Calculated properties

compound; symmetry; system; method; remark; result
Mg-doped polar orthorhombic ZrO₂ (Pca2₁) with Mg on 3.12% of cation sites and charge-compensating vacancies on 1.56% of O sites; -; (111) film at -1% biaxial strain, one quasi-random Zr31MgO63 cell, single domain, axis 1 the long one and 3 along the polarization as counted from fluorite; r2SCAN meta-GGA; not checked against measurements; "stiffness tensor element c11 362 GPa; stiffness tensor element c22 382 GPa; stiffness tensor element c33 379 GPa; stiffness tensor element c23 128 GPa; stiffness tensor element c13 111 GPa; stiffness tensor element c12 142 GPa"
amorphous In-Ga-Zn oxide (In:Ga:Zn = 1:1:4); -; "O atom (bonded to 1 In and 3 Zn; 2.70 Å from the defect) at interstitial H (charge -1; as H on metal; nearest metals Zn at 1.7 Å, Zn at 1.8 Å, Zn at 2.4 Å, Zn at 2.6 Å and Zn at 2.6 Å)"; HSE06 on r2SCAN geometries; "such values missed their lab check; a learned potential made the glass; usually not the lowest form at this charge"; ¹⁷O quadrupole coupling constant (C_Q) 3.46 MHz
silicon (100) surface, 2×1 dimer reconstruction, with one hydrogen atom on each dimer atom; -; "reaction Si-H* + MoO2Cl2 → Si-MoO2Cl* + HCl at a full inhibitor layer of butylphosphonic acid (bound by BuPO3H2 + H* → PC4H10O3* + H2; 5.1 per nm²), less one molecule per cell,, 1.18 nm² cell, gas at 10 Pa"; transition-state theory on r2SCAN+rVV10; "not checked against measurements; a higher saddle may lie on the way; from a constrained structure, not a true saddle; the separated products may be too high; the true top may be higher; with estimated vibrations"; "common logarithm of the net per-site reaction rate in s⁻¹ at 250 °C, competition from other reactions ignored -18.6; common logarithm of the net per-site reaction rate in s⁻¹ at 400 °C, competition from other reactions ignored -14.3; common logarithm of the net per-site reaction rate in s⁻¹ at 550 °C, competition from other reactions ignored -11.6"
polar orthorhombic (Pca21) ZrO2 with Ge on 3.12% of the cation sites and uncompensated vacancies on 1.56% of the O sites; -; stress-free, one quasi-random Zr31GeO63 cell; r2SCAN+rVV10; not checked against measurements; computed energy band gap (counting any defect levels) 2.95 eV
CH₃CHO on the (101̄5) surface of ruthenium; -; -; detailed balance with unit sticking on optB88-vdW//rev-vdW-DF2; the same calculation in rev-vdW-DF2 missed its lab check on binding energies; "log10(k_des/s⁻¹) at 200 °C -0.1; log10(k_des/s⁻¹) at 300 °C 3.0; log10(k_des/s⁻¹) at 400 °C 5.1"
gaseous RuO(SiH3)F3; -; -; ωB97X-D3(BJ); a species has a lower, rearranged form; magnitude of the dipole moment 4.02 D
reaction H₂* + Cl* → HCl* + H* on Ir(111); -; -; rev-vdW-DF2; "this method missed its lab check; only an estimate, as no saddle converged"; reaction barrier referenced to the separately adsorbed reactants 0.24 eV
gas-phase reaction GeCl2(OiPr)2 → GeCl2(OiPr) + OiPr; -; -; PBE0-D3(BJ); -; "R(Ge-O_LG) in the reactant, LG = leaving group 1.742 angstrom; sum of Wiberg-Mayer bond orders to the leaving ligand 0.80; relaxed force constant of the breaking bond 413 N/m; QTAIM charge of the leaving ligand in the reactant -0.58 e; electronic dissociation energy with fragments kept at their geometries in the reactant 371 kJ mol⁻¹"
InGaZnO₄ (amorphous, low density, 5.24 g/cm³); -; "O atom (bonded to 2 In, 1 Ga and 1 Zn; 2.73 Å from the defect) at an O vacancy holding one H (charge -1; as H on metal; the missing O was bonded to 1 In, 2 Ga and 1 Zn; nearest metals Zn at 1.6 Å, In at 2.0 Å, Ga at 2.3 Å, In at 3.2 Å and Ga at 3.4 Å)"; HSE06 on r2SCAN geometries; "such values missed their lab check; a learned potential made the glass; it may ionize in a larger cell; metals trap two of the electrons, and in HSE06 such forms are almost never as stable as charge +1"; ¹⁷O quadrupole coupling constant (C_Q) 2.89 MHz
isolated neutral Y–Ir diatomic system; -; lowest electronic state found; scalar-relativistic r2SCAN; -; "energy separation of the two lowest-lying electronic configurations found at an internuclear distance of 0.8 Å 0.22 eV; energy separation of the two lowest-lying electronic configurations found at an internuclear distance of 0.9 Å 0.77 eV; energy separation of the two lowest-lying electronic configurations found at an internuclear distance of 1 Å 0.94 eV; energy separation of the two lowest-lying electronic configurations found at an internuclear distance of 1.1 Å 0.94 eV; energy separation of the two lowest-lying electronic configurations found at an internuclear distance of 1.2 Å 0.93 eV; energy separation of the two lowest-lying electronic configurations found at an internuclear distance of 1.3 Å 0.97 eV"
zirconium(IV) oxide; P4₂/nmc; Coᵢ defect, in the growth that favours it most, with chemical potentials relative to the elements of 0 eV for Co; r2SCAN with HSE06 band edges; "a lower state may be missing; an unsure finite-size correction; not checked against measurements"; "energy of formation for net charge +7 with the electron chemical potential at the VBM -11.15 eV; energy of formation for net charge +6 with the electron chemical potential at the VBM -10.67 eV; energy of formation for net charge +4 with the electron chemical potential at the VBM -7.50 eV"
a 3-atom Rh cluster on bare monoclinic HfO2(-111); -; lowest form found, unreacted with the surface; r2SCAN+rVV10; this method missed its lab check; "excess energy per atom relative to the bulk metal 2.26 eV; energy released per atom on forming the adsorbed cluster from free gas-phase atoms (positive if exothermic) 3.52 eV"
a-In–Ga–Zn–O with cation ratio In:Ga:Zn = 2:1:2; -; O atom (bonded to 2 In and 2 Ga at 1.96 to 2.34 Å), defect-free, quenched sample 4; r2SCAN meta-GGA; "such values missed their lab check; a learned potential made the glass"; "¹⁷O quadrupole coupling constant (C_Q) 2.41 MHz; electric field gradient asymmetry parameter 0.85"
the reaction cyclo[CH(SiI)CHCHCHCH]* → (Cp)* + SiI* on Si-terminated CoSi2(111); -; -; harmonic transition-state theory on RPBE//rev-vdW-DF2; -; "log10 of the forward rate coefficient in s⁻¹ at 200 °C 10.7; log10 of the forward rate coefficient in s⁻¹ at 300 °C 11.3; log10 of the forward rate coefficient in s⁻¹ at 400 °C 11.8; log10 k_b (s⁻¹ per site, unit coverages) at 300 °C 7.8"
a-SiO₂ surface at a coverage of 4.1 OH/nm²; -; "band of the rock of CH3 bonded to Si (mixed with the antisymmetric Si-C stretch of CH3 bonded to Si; the 3rd highest in wavenumber of 3 such; one mode per cell) at the reacting site after the step O-H* + SiMe3Cl → O-SiMe2Cl* + CH4, 1.5 nm² cell"; r2SCAN+rVV10; "such values missed their lab check in r2SCAN+rVV10; one small patch, and a learned potential made the glass; the product may have lower forms"; "harmonic frequency ω 702 1/cm; harmonic frequency of the deuterated isotopologue (D replacing H) 551 1/cm"
4H-carborundum; -; Feᵢ defect, 4H polytype, charge +2, no free-carrier scattering, 1e20 defects/cm³, 300 K, relaxation-time approximation; PBEsol (partly with r2SCAN force constants) + T-matrix and Boltzmann transport; "the same calculation in r2SCAN missed its lab check on dopants that give free carriers; the defect's scattering is probably a little low"; "ν at 50% cumulative κ_L 3.2 THz; phonon mean free path Λ corresponding to a normalized cumulative thermal conductivity of 50% 950 nm"